Simulation summary

r2SCAN predicts that the zirconium oxide Zr<sub>5</sub>O (space group P-3) has an energy of formation of -0.97 eV per atom.
r2SCAN predicts that Ba2LaVO6 (space group Cmc21) has an energy of formation of -3.21 eV per atom.
r2SCAN+rVV10 gives the thallium cadmium telluride Tl<sub>2</sub>Cd<sub>3</sub>Te<sub>4</sub> (space group P-3m1) an energy of formation of -0.41 eV per atom.
r2SCAN predicts that KAu<sub>2</sub> intermetallic (space group Fd-3m) (no spin) has an energy of formation of -0.33 eV per atom.
r2SCAN gives NbNSe (space group Pmmn) an energy of formation of -0.96 eV per atom.
r2SCAN predicts that UIrPN (space group P4/nmm) has an energy of formation of -1.02 eV per atom.
optB86b-vdW predicts that delta-aluminum oxyhydroxide (space group Pmn2<sub>1</sub>) has an energy of formation of -2.42 eV per atom. When AlO(OH) (boehmite, Cmcm) is measured, the formation enthalpy is -1000 kJ/mol (298 K).
r2SCAN gives ScCuSi (space group P-62m) an energy of formation of -0.70 eV per atom.
PBE gives the cadmium hafnium titanium oxide Cd<sub>2</sub>HfTiO<sub>6</sub> (space group R3) an energy of formation of -2.36 eV per atom.
PBE gives ZrTi<sub>2</sub>N<sub>3</sub>I<sub>3</sub> (space group Pmmn) an energy of formation of -1.23 eV per atom.
r2SCAN predicts that the lanthanum yttrium niobium oxide LaYNb<sub>2</sub>O<sub>8</sub> (space group I-4) has an energy of formation of -3.43 eV per atom.
r2SCAN+U gives the cobalt oxide Co<sub>8</sub>O<sub>9</sub> (space group Cm) an energy of formation of -1.13 eV per atom.